Simulation summary

InGaAl₂O₆ (Cm, no. 8), In-site Pb, 1/4 substitution / DFT-LDA / total magnetic moment per cell: 0.926 Bohr magnetons / largest single-site spin moment (m_max): 0.412 Bohr magnetons
Pb₂ZrTiO₆ (I4mm, no. 107), Pb-site Sb, 1/8 substitution / GGA-PBE (remark: doubtful: the moment doesn't fit the electron count, so bands are partly filled on this k-mesh) / total magnetic moment per cell: 0.704 Bohr magnetons / largest single-site spin moment (m_max): 0.205 Bohr magnetons
ZnInAlO₄ (Imma, no. 74), In-site Cd, 1/4 substitution / DFT-LDA / total magnetic moment per cell: 0.988 Bohr magnetons / largest single-site spin moment (m_max): 0.132 Bohr magnetons
alpha-Si3N4 (P31c), C substituting for N (site 4 of 4), 1 in 16 / GGA-PBE / total magnetic moment per cell: 0.999 Bohr magnetons / largest single-site spin moment (m_max): 0.363 Bohr magnetons
SbI₃Cl₈ (P1̄, no. 2), Cl-site Se (site 2 of 4), 1/24 substitution / PBE+D3 / total magnetic moment per cell: 1.002 Bohr magnetons / largest single-site spin moment (m_max): 0.421 Bohr magnetons
SnSi₄C₅ (Cm, no. 8), neutral vacant C site (site 3 of 5), 30 atoms/cell / r2SCAN meta-GGA / total magnetic moment per cell: 1.954 Bohr magnetons / largest single-site spin moment (m_max): 0.093 Bohr magnetons
RbCaF3 (Pm-3m), neutral F vacancy, 40-atom cell / r2SCAN+D3(BJ)-ATM / total magnetic moment per cell: 1 Bohr magnetons / largest single-site spin moment (m_max): 0.029 Bohr magnetons
BiSbSeTe2, Sn substituting for Sb in a sheet, 1 in 4 / HSE06 hybrid DFT (remark: doubtful: a missing or small moment may come from starting with too little spin, or none) / total magnetic moment per cell: 0.000 Bohr magnetons / largest single-site spin moment (m_max): 0.000 Bohr magnetons
B2 CsBr, neutral vacant Cs site, 32 atoms/cell / GGA-PBE (remark: doubtful) / total magnetic moment per cell: 0.407 Bohr magnetons / largest single-site spin moment (m_max): 0.026 Bohr magnetons
Ga4Se3S, neutral Se-on-Ga antisite (site 4 of 4) in a sheet, 32-atom cell / PBE+D3 / total magnetic moment per cell: 1 Bohr magnetons / largest single-site spin moment (m_max): 0.197 Bohr magnetons
L10 NiFe (P4/mmm), neutral O interstitial, 32-atom cell / GGA-PBEsol (remark: doubtful) / total magnetic moment per cell: 50.31 Bohr magnetons
Cu2InGaS4 (I-4), Mn substituting for Cu (site 1 of 2), 1 in 8 / GGA-PBE (remark: doubtful: the moment doesn't fit the electron count, so bands are partly filled on this k-mesh) / total magnetic moment per cell: 4.232 Bohr magnetons / largest single-site spin moment (m_max): 3.771 Bohr magnetons